DFT results

Calculations on Ga on Mg's site next to Ti on Mg's site in MgO in Fm-3m (charge 0, spin 1/2, about C2v symmetry, nucleus: Mg with 6 O at 2.01 to 2.12 Å, 5.0 Å from the atom with the most spin, mean of 2 alike) with DD-PBE0 on HSE06 geometries (remark: this charge is never the stable one) yield a ²⁵Mg NQCC of -5.18 MHz and an atomic spin population (Voronoi partitioning) of -0.001 electrons.